Compound & Space group & Case & Theory & E_vac − EF [eV] \\
\hline
HfSnSe4 (hafnium tin selenide) & P2/m & 2D sheet, layer count 1 & r2SCAN+rVV10 & 6.16 \\